Simulation summary

| Crystal | Symmetry | Theory | Remark | E_mix (ref. In₄TeSeS₂ and Ga₄TeSeS₂, both P3m1) [meV/atom] |
|---|---|---|---|---|
| In3Ga5Te2Se2S4 | P3m1 | LDA+SOC | doubtful: it includes the strain energy of another functional's geometry | 26.81 |